DFT results

Calculations on W4CoSi in P4/nbm, #125 with r2SCAN yield a theoretical density of 16.00 g/cm^3, a cohesive energy (E_coh) of 6.93 eV atom⁻¹ and a DOS at E_F of 0.742 per eV per atom.
Calculations on KMn2(PO4)3 in P2_13, #198 with r2SCAN+U yield a theoretical density of 3.29 g/cm^3 and an E_compound − E_competing phases of 21 meV per atom.
With r2SCAN+rVV10, we obtain for NaBiO3 in R-3c, #167 (treated as non-magnetic) a theoretical density of 6.47 g/cm^3 and a cohesive energy (E_coh) of 3.73 eV atom⁻¹. In the lab, NaBiO3 (R-3) shows a density of 6.5 g/cm³ (given as relative density).
Calculations on Ag16FeAl7B8O32 in P1, #1 with r2SCAN yield a theoretical density of 6.11 g/cm^3, an E_compound − E_competing phases of 89 meV per atom and a cohesive energy (E_coh) of 5.16 eV atom⁻¹.
With r2SCAN, we obtain for ordered In0.0625Ga0.9375As in P3m1, #156 a theoretical density of 5.30 g/cm^3, an E_compound − E_competing phases of 18 meV per atom and a cohesive energy (E_coh) of 3.27 eV atom⁻¹.
Calculations on BPO4NH3 in P1, #1 with r2SCAN+D4 yield a theoretical density of 2.23 g/cm^3 and an E_compound − E_competing phases of -15 meV per atom.
With r2SCAN+U, we obtain for Ba18NiHf8O36 in I4/mmm, #139 a theoretical density of 7.27 g/cm^3 and an E_compound − E_competing phases of 12 meV per atom.
With r2SCAN+rVV10, we obtain for Zn2InAsTe2 in Pmn2_1, #31 a theoretical density of 5.67 g/cm^3, an E_compound − E_competing phases of 5 meV per atom and a cohesive energy (E_coh) of 2.82 eV atom⁻¹.
With r2SCAN, we obtain for CeHf2N4 in Cmcm a theoretical density of 10.19 g/cm^3, a cohesive energy (E_coh) of 6.95 eV atom⁻¹ and a DOS at E_F of 0.013 per eV per atom.
Calculations on CsKGa2O(BO3)2 in C222_1, #20 with r2SCAN yield a theoretical density of 3.19 g/cm^3, an E_compound − E_competing phases of 43 meV per atom and a cohesive energy (E_coh) of 5.32 eV atom⁻¹.
With r2SCAN, we obtain for Sc2Hf6Ga3C4Br in P-6m2 a theoretical density of 9.53 g/cm^3, an E_compound − E_competing phases of 69 meV per atom, a cohesive energy (E_coh) of 6.33 eV atom⁻¹ and a DOS at E_F of 0.30 per eV per atom.
Calculations on Re5B6 in P6_3/mmc, #194 with r2SCAN yield a theoretical density of 14.84 g/cm^3, an E_compound − E_competing phases of 13 meV per atom, a cohesive energy (E_coh) of 7.19 eV atom⁻¹ and a DOS at E_F of 0.25 per eV per atom.
With r2SCAN, we obtain for Hf6Sn3C4 in R3m a theoretical density of 11.40 g/cm^3, an E_compound − E_competing phases of 69 meV per atom, a cohesive energy (E_coh) of 6.84 eV atom⁻¹ and a DOS at E_F of 0.31 per eV per atom.
With HSEsol, we obtain for Sr7HgSc16Se32 in P1 a theoretical density of 4.53 g/cm^3 and an E_compound − E_competing phases of 41 meV per atom.
Calculations on Hf3S4 in Cmmm, #65 with r2SCAN yield a theoretical density of 8.33 g/cm^3, an E_compound − E_competing phases of 99 meV per atom, a cohesive energy (E_coh) of 6.06 eV atom⁻¹ and a DOS at E_F of 0.40 per eV per atom.
With r2SCAN+rVV10, we obtain for RbSc3O5 in C2/m a theoretical density of 3.98 g/cm^3 and a cohesive energy (E_coh) of 6.58 eV atom⁻¹.
Calculations on Nb5N6 in C2/m, #12 with r2SCAN yield a theoretical density of 7.41 g/cm^3, an E_compound − E_competing phases of 68 meV per atom, a cohesive energy (E_coh) of 6.75 eV atom⁻¹ and a DOS at E_F of 0.40 per eV per atom.
With r2SCAN+rVV10, we obtain for Rb5Ba4Ta4O16 in Cmmm a theoretical density of 5.93 g/cm^3, an E_compound − E_competing phases of 37 meV per atom, a cohesive energy (E_coh) of 6.05 eV atom⁻¹ and a DOS at E_F of 0.07 per eV per atom.
Calculations on Ti5TaW3 in P31m with r2SCAN yield a theoretical density of 10.85 g/cm^3, an E_compound − E_competing phases of 50 meV per atom, a cohesive energy (E_coh) of 6.14 eV atom⁻¹ and a DOS at E_F of 0.91 per eV per atom.
Calculations on Pt3Ga2Si4 in P-3m1, #164 with r2SCAN yield a theoretical density of 9.45 g/cm^3, an E_compound − E_competing phases of 7 meV per atom, a cohesive energy (E_coh) of 5.13 eV atom⁻¹ and a DOS at E_F of 0.21 per eV per atom.
Calculations on (N2Se2S)(CF3SO3) in P2_1/c, #14 with r2SCAN+rVV10 yield a theoretical density of 3.10 g/cm^3, an E_compound − E_competing phases of 261 meV per atom and a cohesive energy (E_coh) of 3.84 eV atom⁻¹.
Calculations on Zn2WO4 in C2/c, #15 with r2SCAN+U yield a theoretical density of 6.71 g/cm^3 and an E_compound − E_competing phases of 133 meV per atom.
Calculations on SrGd7Sc8HO15 in Cm, #8 with r2SCAN yield a theoretical density of 5.28 g/cm^3, an E_compound − E_competing phases of 128 meV per atom and a cohesive energy (E_coh) of 6.24 eV atom⁻¹.
With r2SCAN, we obtain for Fe3Te4 in R-3, #148 a theoretical density of 6.88 g/cm^3, an E_compound − E_competing phases of 74 meV per atom, a cohesive energy (E_coh) of 3.33 eV atom⁻¹ and a DOS at E_F of 0.41 per eV per atom.
With r2SCAN+rVV10, we obtain for NaLaSe2 in R-3m, #166 a theoretical density of 4.74 g/cm^3, an E_compound − E_competing phases of -44 meV per atom and a cohesive energy (E_coh) of 4.70 eV atom⁻¹.
With r2SCAN+rVV10, we obtain for Sc2O in P-3m1 a theoretical density of 3.84 g/cm^3, an E_compound − E_competing phases of 28 meV per atom, a cohesive energy (E_coh) of 5.92 eV atom⁻¹ and a DOS at E_F of 0.40 per eV per atom.
With r2SCAN, we obtain for Ca2Pd2Sn in P4/mbm, #127 (treated as non-magnetic) a theoretical density of 6.12 g/cm^3, a cohesive energy (E_coh) of 3.86 eV atom⁻¹ and a DOS at E_F of 0.372 per eV per atom.
Calculations on Sc6Pd16Sn7 in Fm-3m, #225 with r2SCAN yield a theoretical density of 8.79 g/cm^3, an E_compound − E_competing phases of 73 meV per atom, a cohesive energy (E_coh) of 4.62 eV atom⁻¹ and a DOS at E_F of 0.53 per eV per atom.
Calculations on Sc4Se5 in I4/m, #87 with r2SCAN yield a theoretical density of 4.79 g/cm^3, an E_compound − E_competing phases of 15 meV per atom, a cohesive energy (E_coh) of 5.13 eV atom⁻¹ and a DOS at E_F of 0.43 per eV per atom.
With r2SCAN+rVV10, we obtain for Cs3K(TeO3)2 in P-3, #147 a theoretical density of 4.66 g/cm^3, an E_compound − E_competing phases of 13 meV per atom and a cohesive energy (E_coh) of 3.77 eV atom⁻¹.
Calculations on beta-Al2Te3 in P2_1/c, #14 with r2SCAN+D4 yield a theoretical density of 4.31 g/cm^3 and an E_compound − E_competing phases of -22 meV per atom. When Al2Te3 (defect wurtzite) is measured, the density is 4.5 g/cm³.
Calculations on Y2Si2O7 in C2/c, #15 with r2SCAN+rVV10 yield a theoretical density of 4.28 g/cm^3 and a cohesive energy (E_coh) of 6.93 eV atom⁻¹. Measurements on Y2Si2O7 (phase not stated) find a density of 4.06 g/cm³.